Calculated properties

| crystal | system | method | remark | result |
|---|---|---|---|---|
| a-Al2O3 on a-In3GaZn2O8 | model's 8 O atoms bonded to two Al and one In in the amorphous Al2O3 in a stack | PBEsol on HSE06 geometries | atoms' shifts narrowly missed their lab check; one small model of the interface | average initial-state O 1s core-level shift relative to the mean binding energy inside the amorphous Al2O3 0.02 eV; min ΔE_B(O 1s, initial state) relative to the amorphous Al2O3 interior mean -0.39 eV; maximum O 1s binding-energy shift in the initial-state approximation, referenced to the mean in the amorphous Al2O3 interior 0.37 eV |
| amorphous In-Zn-O with In:Zn = 5:1 | 12 non-hydroxyl O atoms (those within 4 Å of the defect) at interstitial H (charge -1; as a hydroxyl; nearest metals Zn at 2.2 Å, In at 2.3 Å, In at 2.6 Å, In at 2.8 Å and In at 3.4 Å) | DFT (r2SCAN) | not checked against measurements; a learned potential made the glass; it may ionize in a larger cell; metals trap two of the electrons, and in HSE06 such forms are almost never as stable as charge +1; without the cell's charged background, about 0.2 eV higher per unit of positive charge | mean O 1s ΔBE (initial state, same atoms, defective minus defect-free) -0.09 eV |
| amorphous In-Zn-O with In:Zn = 1:2 | 12 non-hydroxyl O atoms (those within 4 Å of the defect) at interstitial H (charge -1; as a hydroxyl; nearest metals Zn at 2.4 Å, Zn at 2.5 Å, In at 2.9 Å, Zn at 3.0 Å and In at 3.1 Å) | DFT (r2SCAN) | not checked against measurements; a learned potential made the glass; it may ionize in a larger cell; metals trap two of the electrons, and in HSE06 such forms are almost never as stable as charge +1; includes a lasting rearrangement of the glass; without the cell's charged background, about 0.2 eV higher per unit of positive charge | mean O 1s ΔBE (initial state, same atoms, defective minus defect-free) -0.07 eV |